DFT results

Task: estimate the RPBE//rev-vdW-DF2 result for the decomposition of surface-bound CHCHCHC to surface-bound CCHCHC and hydrogen adatom on Ir(100).
Answer: activation energy (E_a) relative to the adsorbed reactant state 0.59 eV

Q: What does rev-vdW-DF2 give for the dissociation of adsorbed HI into adsorbed H and I on Ru(0001) with 11.8 preadsorbed F atoms per nm² (surface cell area 1.02 nm²) (remark: this method missed its lab check on clean surfaces' barriers)?
A: The activation energy (E_a) relative to the adsorbed reactant state is 0.56 eV and the reverse reaction barrier with respect to separately adsorbed products is 1.46 eV.

Q: What does rev-vdW-DF2 give for the reaction Rh(Cp)* → Rh(cyclo[CCHCHCHCH])* + H* on Rh(100) (remark: this method missed its lab check)?
A: The activation energy (E_a) relative to the adsorbed reactant state is 0.81 eV.

Task: estimate the rev-vdW-DF2 result for the reaction Cu(Me-amd)* → Cu(CH3NC(CH3)NCH2)* + H* on Al-terminated θ-CuAl2(001) precovered with 6.2 C2H5 per nm² (1.46 nm² cell, Me-amd: N,N'-dimethylacetamidinate) (remark: this method missed its lab check on clean surfaces' barriers; the surface itself rearranges; the layer rearranges into a higher form than its reference, and a lower one may exist; the layer has a lower arrangement that the search missed).
Answer: activation energy (E_a) relative to the adsorbed reactant state 1.54 eV

Task: estimate the r²SCAN+rVV10//rev-vdW-DF2 result for the reaction CH4* → CH3* + H* on Al/Ir-terminated IrAl(110) precovered with 7.8 CH3 per nm² (1.02 nm² cell) (remark: the same calculation in rev-vdW-DF2 missed its lab check on clean surfaces' barriers; the barrier may be too high, as the path starts above the reactants' lowest state).
Answer: activation energy (E_a) relative to the adsorbed reactant state 1.58 eV, reverse reaction barrier with respect to separately adsorbed products 0.73 eV, apparent activation energy relative to the gas-phase reactant 1.46 eV and change in apparent activation energy relative to the clean surface, both measured from the gas phase 1.07 eV

Q: What does RPBE//rev-vdW-DF2 give for the reaction SiH3CH2CHCH2* → SiH2CH2CHCH2* + H* on Co/Si-terminated CoSi2(110) (remark: it probably has a faster way to split; the saddle is mainly another motion than the bond's breaking)?
A: The activation energy (E_a) relative to the adsorbed reactant state is 0.71 eV and the apparent activation energy relative to the gas-phase reactant is 0.18 eV.

Q: What does r²SCAN+rVV10//rev-vdW-DF2 give for the elementary step CH3OH(ad) → CH2OH(ad) + H(ad) on acac-modified Mo(110) (ligand density 2.3 nm⁻²) (1.75 nm² cell, acac: acetylacetonate) (remark: the same calculation in rev-vdW-DF2 missed its lab check on clean surfaces' barriers; the layer has a lower arrangement that the search missed; the barrier may be too high, as the path starts above the reactants' lowest state)?
A: The activation energy (E_a) relative to the adsorbed reactant state is 1.13 eV and the reverse reaction barrier with respect to separately adsorbed products is 1.49 eV.

Q: What does rev-vdW-DF2 give for the reaction Hf(NH3)CpCl3* → Hf(NH3)CpCl2* + Cl* on Hf/N-terminated HfN(100) (remark: this method missed its lab check; an adsorbate's ring lies on the surface, and has nearly left its metal)?
A: The activation energy (E_a) relative to the adsorbed reactant state is 0.63 eV.

Task: estimate the RPBE//rev-vdW-DF2 result for H atom transfer from adsorbed CH2C(O)CHCCH to the Al-terminated NiAl(100) surface, leaving CH2C(O)CHCC*.
Answer: activation energy (E_a) relative to the adsorbed reactant state 1.36 eV

Q: What does optB88-vdW//rev-vdW-DF2 give for RuH2(PF3)4* → RuH2(PF3)3* + PF3* on Al-terminated RuAl(100) with 14.9 preadsorbed Al atoms/nm² (surface cell area 1.61 nm²) (remark: the same calculation in rev-vdW-DF2 missed its lab check on clean surfaces' barriers; the layer is metastable)?
A: The activation energy (E_a) relative to the adsorbed reactant state is 0.64 eV and the apparent activation energy relative to the gas-phase reactant is -0.20 eV.

Task: estimate the rev-vdW-DF2 result for SiH2I2* dissociation to SiH2I* + I* on the (112) face of Si-terminated tetragonal WSi2 carrying 9.6 CO per nm² (surface cell area 1.24 nm²) (remark: this method missed its lab check on clean surfaces' barriers; the surface itself rearranges; the layer rearranges into a lower form than its reference; an adsorbed state may be short-lived; the layer has a lower arrangement that the search missed; the barrier may be too high, as the path starts above the reactants' lowest state; counts from the reactant's rearranged layer; the top may be too high, as its layer is in a higher form than the reactant's; the search may have missed a lower arrangement of the layer; may include a further rebuilding of the surface; the layer is metastable; only an estimate, as no saddle converged).
Answer: activation energy (E_a) relative to the adsorbed reactant state 1.93 eV and reverse reaction barrier with respect to separately adsorbed products 3.51 eV

Task: estimate the optB88-vdW//rev-vdW-DF2 result for CHNH2* dissociation to CHNH* + H* on the (110) face of Al-terminated D0₂₃ (ZrAl3-type) ZrAl3 (remark: the same calculation in rev-vdW-DF2 missed its lab check).
Answer: activation energy (E_a) relative to the adsorbed reactant state 0.99 eV